{"compound": "ordered Mg0.75Zn0.25S", "space_group": "Pmn2_1, no. 31", "system": "temperature: 300", "method": "r2SCAN", "lattice thermal conductivity along c at 300 K by the Boltzmann equation in r2SCAN [W/(m K)]": 14.48}
{"compound": "Mg4ZnSe5", "space_group": "Cmc21", "system": "temperature: 300", "method": "r²SCAN+rVV10", "lattice thermal conductivity along c at 300 K by the Boltzmann equation in r2SCAN [W/(m K)]": 13.00}